Calculated properties

Formula; Case; Functional; Remark; Sn 3d binding energy shift with respect to the pristine bulk [eV]
tetragonal rutile stannic oxide; vacant oxygen site (Va_O), charge 0, atom: Sn with 5 O at 2.07 to 2.08 Å, 2.0 Å from the defect; HSE06 ΔSCF on r2SCAN geometries; such values missed their lab check, which had only other elements; -0.50